Simulation summary

At the r²SCAN level, an O atom (bonded to 1 Ga and 2 Zn; 2.59 Å from the defect) at interstitial H (charge -1; as a hydroxyl; nearest metals Ga at 2.3 Å, Zn at 2.6 Å, Ga at 2.7 Å, Zn at 2.9 Å and Zn at 3.3 Å) in amorphous In-Ga-Zn-O (In:Ga:Zn = 1:3:2) (remark: not checked against measurements; a learned potential made the glass; metals trap two of the electrons, and in HSE06 such forms are almost never as stable as charge +1; without the cell's charged background, about 0.2 eV higher per unit of positive charge; with the core hole its sign may differ) shows an O 1s binding energy shift in the initial-state approximation, relative to the O mean in the pristine film of -0.64 eV and a defect-induced initial-state shift in the O 1s binding energy of the same atom of -0.38 eV.
According to r2SCAN+rVV10, the ligand transfer F* + Zn(CH3)2 → CH3* + ZnF(CH3), which hands CH3 to a top Si atom (originally bonded to 3 O and 1 F) on α-cristobalite SiO2(101) with 4.9 F atoms per nm² (1.63 nm² cell) has a bond distance of the new C–Si bond in the final state of 1.83 angstrom.
At the r2SCAN+rVV10 level, the reaction In* + 3 F* + 3 SiI4(g) → In vacancy + InI3(g) + 3 SiFI3(g) at a top In atom (originally bonded to 6 F) on (01-12) surface of InF3 (1.17 nm² cell) (remark: this method missed its lab check on which materials etch) shows a net reaction energy per atom removed of 0.47 eV.
According to PBEsol, wurtzite Al0.75Sc0.25N with Si on 6.25% of the cation sites and compensating vacancies on 2.08% of the cation sites ((0001) film at 0% biaxial strain, one quasi-random Al32Sc12Si3N48 cell, single domain) (remark: not checked against measurements) has a stress-form piezoelectric constant (e33) of 2.36 C m⁻², a stress-form piezoelectric constant (e31) of -0.61 C m⁻², a stress-form piezoelectric constant (e15) of -0.29 C m⁻² and an e31,f of -1.88 C m⁻².
At the rev-vdW-DF2 level, cleavage of chlorine from surface-bound MoCl3, with MoCl2 and Cl both staying adsorbed, on tetragonal MoSi2(112) terminated by silicon shows a breaking Mo-Cl bond distance at the TS of 2.80 angstrom, a ν‡ (magnitude of the imaginary frequency, fixed slab) of 82 cm^-1, a net Bader charge of the adsorbate at the transition state of -1.46 e and a ZPVE correction to the forward barrier height of -0.01 eV.
At the ωB97M-V//ωB97X-D3(BJ) level, gaseous Mo(C4H6)(CO)⁺ (cation of: (butadiene)(carbonyl)molybdenum) (remark: a ground state's spin is unsure) shows a lowest-energy spin multiplicity of 2.
At the optB88-vdW//rev-vdW-DF2 level, the dissociation of adsorbed CH3NH2 into adsorbed CH3NH and H on the Al/Ir-terminated IrAl(110) surface (remark: the same calculation in rev-vdW-DF2 missed its lab check) shows an Ea from the adsorbed reactant of 0.96 eV and a transition-state level on the energy profile, with the gas-phase reactant as zero of -0.15 eV.
According to r2SCAN+rVV10, the reaction MoO2Cl2 → MoO2Cl* + Cl* at a full inhibitor layer of hexafluoroacetylacetone (enol) (bound by Hhfac → C5HO2F6* + ½ H2; 2.6 per nm²), less one molecule per cell, on Mo (110), bare (1.54 nm² cell) has a Bader charge of the reacting Cl atom at the transition state of -0.57 e.
According to ωB97X-D3(BJ), the reactant complex of the gas-phase abstraction PtCl2(CO)2 + CH3 → PtCl(CO)2 + CH3Cl (doublet) has an entropy difference ΔS vs. free reactants (298 K, 1 bar) of -125.5 J/(mol K), an internuclear distance R(Pt–C) of the additional bond between the two reactant fragments of 2.06 angstrom, a Mayer bond index of the additional Pt–C bond joining the two reactants of 0.88, a total Hirshfeld charge of the reactant 1 fragment of 0.08 e and a fragment spin population of reactant 1 of 0.98.
According to ωB97M-V/SMD//B3LYP-D4, TS1 for Ta–O bond cleavage in TaO(OH)2-OTaO(OH)2 (Ta2O5 cluster model) by aqueous HF2⁻ (3 further explicit waters, etchant at 1 mol/L, a path on which the metal first binds the new group; at this point: Ta-F forms and H transfer) has a Wiberg bond index (WBI) for the Ta-O bond to the departing group of 0.89, an intrinsic atomic orbital partial charge on the central tantalum atom of 1.91 e, an IAO-derived partial atomic charge on the O being displaced of -0.82 e and a Ta-F Wiberg bond order (forming bond) of 0.05.
According to PBE0-D3(BJ), the gas-phase reaction SiH3(NMe2) + HF → SiH3F + HNMe2 (remark: not checked against measurements; the barrier from the reactants' complex may be much higher) has a one-step activation enthalpy at 298 K relative to the separated reactants of 0.0 kJ/mol and an entropy of activation at 298 K and 1 bar (elementary step, from separated reactants) of -155 J/(mol K).
At the harmonic transition-state theory on rev-vdW-DF2 level, the reaction BN(C(CH3)(NCH(CH3)2))(CH(CH3)2)* → iPr-amd* + B* on Cu(111) (iPr-amd: N,N'-diisopropylacetamidinate) (remark: this method missed its lab check on barriers) shows a log10 of the forward rate coefficient in s⁻¹ at 200 °C of -10.0, a log10 of the forward rate coefficient in s⁻¹ at 300 °C of -6.1, a log10 of the forward rate coefficient in s⁻¹ at 400 °C of -3.3 and a log10 of the reverse rate constant in s⁻¹ at 300 °C, per site at unit coverages of 11.2.
According to RPBE-D3//r2SCAN+rVV10, adsorbed WCl5 on clean MgO(100) (coverage 0.71 per nm², intact) (remark: not checked against measurements; a bond of the surface opens) has an adsorption energy (negative if bound) of -2.80 eV.
At the r2SCAN+rVV10 level, zinc blende GaN with Mg on 25% of the cation sites and Hf on 25% of the cation sites (stress-free, one quasi-random Ga24Mg12Hf12N48 cell) (remark: not checked against measurements) shows an energy difference from the wurtzite phase, E − E_wurtzite of 57.5 meV per formula unit.
At the LAK + Boltzmann transport with a constant mean free path level, TaPtTe5 (Cmcm) (r2SCAN structure, axes a < b < c) (remark: not checked against measurements; without dispersion, so weakly bound layers or chains may lie too far apart) shows an orbital contribution to the transverse MR ratio (3-axis avg., B·λ = 100 T·nm) of 2.4 %, an orbital contribution to the transverse MR ratio (3-axis avg., B·λ = 1000 T·nm) of 61 %, an orbital LMR at B × MFP = 100 T nm (mean of three axes) of 1.1 % and an orbital LMR at B × MFP = 1000 T nm (mean of three axes) of 14 %.
At the scalar-relativistic PBE0 level, a neutral Al atom interacting with a neutral Bi atom in vacuum (lowest electronic state found, relative to the separate atoms) (remark: not checked against measurements) shows an interaction potential at an internuclear distance of 0.25 Å of 10110.0 eV, an interaction potential at an internuclear distance of 0.3 Å of 6509.0 eV, an interaction potential at an internuclear distance of 0.35 Å of 4407.2 eV, an interaction potential at an internuclear distance of 0.4 Å of 3088.5 eV, an interaction potential at an internuclear distance of 0.45 Å of 2210.9 eV and an interaction potential at an internuclear distance of 0.5 Å of 1614.0 eV.